DFT results

Within optB88-vdW on rev-vdW-DF2 geometries, an ordered monolayer of the phosphonic acid C2H7O3P (R-PO(OH)2 → RPO3H* + ½ H2, R = ethyl) on clean Cu(111) (Γ = 5.21 molecules nm⁻², 2/cell) (remark: not checked against measurements) is found to have a reaction energy per molecule (from the uncoated surface and the gas, negative if favourable) of -1.55 eV.
An ordered monolayer of the alcohol C4H10O (R-OH → RO* + H*, R = butyl, H* on a surface anion) on pristine (0001) face of the α polymorph of Al₂O₃ (Γ = 2.56 molecules nm⁻², 1/cell) was studied in optB88-vdW on rev-vdW-DF2 geometries (remark: not checked against measurements), where its reaction energy per molecule (from the uncoated surface and the gas, negative if favourable) equals -2.39 eV.
Within optB88-vdW on rev-vdW-DF2 geometries, an ordered monolayer of the amine C18H39N (R-NH2 → RNH2*, R = octadecyl) on clean Co(0001) (Γ = 4.76 molecules nm⁻², 1/cell) (remark: not checked against measurements) is found to have a reaction energy per molecule (from the uncoated surface and the gas, negative if favourable) of -2.84 eV.
Within r2SCAN+rVV10 on rev-vdW-DF2 geometries, an ordered monolayer of the thiol C11H25NS (R-SH → RS* + ½ H2, R = 11-aminoundecyl) on clean Ru(0001) (Γ = 3.97 molecules nm⁻², 1/cell) (remark: not checked against measurements) is found to have a reaction energy per molecule (from the uncoated surface and the gas, negative if favourable) of -3.34 eV and a work function of the uncoated surface of 5.17 eV.
Within optB88-vdW on rev-vdW-DF2 geometries, an ordered monolayer of the phosphonic acid C8H19O3P (R-PO(OH)2 → RPO3H* + ½ H2, R = octyl) on clean W(110) (Γ = 3.54 molecules nm⁻², 1/cell) (remark: not checked against measurements) is found to have a reaction energy per molecule (from the uncoated surface and the gas, negative if favourable) of -3.62 eV.
An ordered monolayer of the sulfonic acid C6H6O3S (R-SO3H → RSO3* + H*, R = phenyl, H* on a surface anion) on bare (101) surface of anatase TiO₂ (Γ = 3.45 molecules nm⁻², 2/cell) was studied in optB88-vdW on rev-vdW-DF2 geometries (remark: not checked against measurements), where its reaction energy per molecule (from the uncoated surface and the gas, negative if favourable) equals -2.21 eV.
An ordered monolayer of the thiol C10H5F17S (R-SH → RS* + H*, R = 1H,1H,2H,2H-perfluorodecyl, H* on a surface anion) on pristine Cu₂O(111) (Γ = 1.61 molecules nm⁻², 1/cell) was studied in r2SCAN+rVV10 on rev-vdW-DF2 geometries (remark: not checked against measurements; a non-stoichiometric surface may be more stable; includes a rearrangement of the surface), where its reaction energy per molecule (from the uncoated surface and the gas, negative if favourable) equals -2.91 eV.
Within BEEF-vdW on rev-vdW-DF2 geometries, an ordered monolayer of the thiol C4H10S (R-SH → RS* + ½ H2, R = butyl) on clean Rh(111) (Γ = 5.36 molecules nm⁻², 1/cell) (remark: not checked against measurements) is found to have a reaction energy per molecule (from the uncoated surface and the gas, negative if favourable) of -1.67 eV and a work function of the uncoated surface of 5.36 eV.
Within rev-vdW-DF2, an ordered monolayer of the thiol C6H5F9S (R-SH → RS* + H*, R = 1H,1H,2H,2H-perfluorohexyl, H* on a surface anion) on bare m-HfO₂(1̄11) surface (Γ = 3.44 molecules nm⁻², 3/cell) (remark: not checked against measurements; protons moved, so the layer isn't quite the equation's product) is found to have a reaction energy per molecule (from the uncoated surface and the gas, negative if favourable) of -1.74 eV and a reaction energy per area (from the uncoated surface and the gas, negative if favourable) of -6.0 eV/nm².
An ordered monolayer of the thiol C7H8S (R-SH → RS* + ½ H2, R = benzyl) on bare Au(111) (3.92 molecules per nm², 2 per cell) was studied in rev-vdW-DF2 (remark: not checked against measurements; without the metal adatoms that real thiolates bind; without the herringbone reconstruction), where its reaction energy per molecule (from the uncoated surface and the gas, negative if favourable) equals -0.94 eV and its reaction energy per area (from the uncoated surface and the gas, negative if favourable) equals -3.7 eV/nm².
An ordered monolayer of the thiol C12H10S (R-SH → RS* + ½ H2, R = biphenyl-4-yl) on clean Mo(110) (Γ = 4.77 molecules nm⁻², 2/cell) was studied in optB88-vdW on rev-vdW-DF2 geometries (remark: not checked against measurements), where its reaction energy per molecule (from the uncoated surface and the gas, negative if favourable) equals -3.40 eV.